Compound	System	Functional	Remark	Result
gaseous NiBr(NH2)	name: amidobromonickel	ωB97M-V//ωB97X-D3(BJ)	not checked against measurements; a ground state's spin is unsure; spin-contaminated	AIE 9.39 eV
gaseous CoCp(CNMe)	name: (cyclopentadienyl)(methyl isocyanide)cobalt	PBE0-D3(BJ)//ωB97X-D3(BJ)	not checked against measurements	AIE 6.08 eV; adiabatic electron affinity 0.46 eV; vertical detachment energy of the anion 0.91 eV
gaseous Te(NEtMe)	name: (ethylmethylamido)tellurium	ωB97M-V//ωB97X-D3(BJ)	not checked against measurements; a ground state's spin is unsure; spin-contaminated	AIE 7.41 eV
gaseous VMe	name: methylvanadium	r2SCAN-D4//ωB97X-D3(BJ)	not checked against measurements; a structure keeps a stray imaginary mode	AIE 6.96 eV
gaseous SBr	name: sulfur monobromide	PBE0-D3(BJ)//ωB97X-D3(BJ)	-	AIE 9.31 eV
gaseous ScCl2(AsH3)	name: (arsine)dichloroscandium	ωB97M-V//ωB97X-D3(BJ)	not checked against measurements	AIE 6.39 eV
gaseous tBuCl	name: tert-butyl chloride	ωB97M-V//ωB97X-D3(BJ)	the ion is at best metastable	AIE 10.31 eV
gaseous WCl5(OH)	name: pentachloro(hydroxo)tungsten	r2SCAN-D4//ωB97X-D3(BJ)	not checked against measurements	AIE 9.80 eV; EA_v 3.30 eV; adiabatic electron affinity 3.59 eV; vertical detachment energy of the anion 3.71 eV